DFT results

a free-standing (-111) film of 5 cation layers cut from monoclinic (P21/c) Hf0.5Zr0.5O2, Hf and Zr in alternate planes, with 4 H2O taken up on each face per 44 Å² cell; LDA on r²SCAN+rVV10 geometries (remark: not checked against measurements; some molecules are loosely bound and turn easily; sensitive to the arrangement of H); magnitude of the vacuum-level step across the film: 0.03 eV
freestanding ZrO2 membrane with (110) faces and 6 cation layers, derived from the tetragonal P42/nmc polymorph, indexing cell 3.6 Å × 3.6 Å × 5.2 Å, O-to-NH substitution density of 1 per 26 Å² per side; PBEsol on r²SCAN+rVV10 geometries (remark: not checked against measurements; it may have no barrier to the lower form; sensitive to the arrangement of H; only metastable); magnitude of the vacuum-level step across the film: 0.01 eV
freestanding HfO2 membrane with (101) faces and 5 cation layers, derived from the tetragonal P42/nmc polymorph, orientation given for a 3.6 × 3.6 × 5.2 Å bulk cell, each surface carrying 1 adsorbed HCl per 45 Å²; r²SCAN on r²SCAN+rVV10 geometries (remark: not checked against measurements; sensitive to the arrangement of H); magnitude of the vacuum-level step across the film: 0.00 eV